DFT results

Compound & Space group & Case & Method & Remark & Result \\
\hline
Cu$_2$CdO$_4$ & No. 88 & (213) surface & r²SCAN+U+rVV10 & may be polar & surface energy per unit area 1.71 J m⁻² \\
Nd$_6$O$_7$Se$_2$ & No. 10 & - & DFT (r2SCAN) & - & ρ$_{calc}$ 6.67 g/cm^3; E$_{hull}$ (compound itself excluded from the hull) 39 meV/atom \\
CdPoO$_3$ & No. 148 & - & DFT (r2SCAN) & - & total magnetic moment per atom 0.00 μB per atom \\
AgCuMgSiTe4 & I-4 & - & r²SCAN+rVV10 & - & E-modulus 47 GPa \\
Sr$_2$BeSi & No. 194 & - & r²SCAN+rVV10 & - & mean atomic volume 29.6 A^3/atom \\
ordered Hf$_{0.5}$Ti$_{0.5}$Rh & No. 139 & - & the RPA on formation and cohesion (on r²SCAN's orbitals) & from hcp Ti & RPA-calculated E$_{form}$ -0.79 eV/atom \\
Rb$_3$TlCu$_2$Nb$_2$O$_2$Te$_6$ & No. 4 & - & DFT (r2SCAN) & - & computed band gap 1.47 eV \\
Ba2Sc2GeO3 & P4/nmm & - & DFT (r2SCAN) & - & total magnetic moment per atom 0.00 μB per atom \\
Pd$_2$In$_3$ & No. 164 & - & DFT (r2SCAN) & - & computed band gap 0.00 eV \\
Al$_7$Ge$_{13}$Si$_4$Te$_8$ & No. 156 & - & optB86b-vdW & the magnetic order is undecided & largest site-resolved magnetic moment 0.15 Bohr magnetons; J$_s$ 0.01 T; absolute value of the spin polarization at E$_F$ 18 % \\
ScInI$_6$ & No. 58 & - & the study of doping limits (r²SCAN+rVV10, against HSE06's band edges) & - & lowest Fermi level attainable by p-type doping, referenced to the VBM 0.00 eV \\
Zr$_4$O$_6$(OH)$_4$·H$_2$O & No. 9 & - & DFT (r2SCAN) & - & mean atomic volume 9.9 A^3/atom \\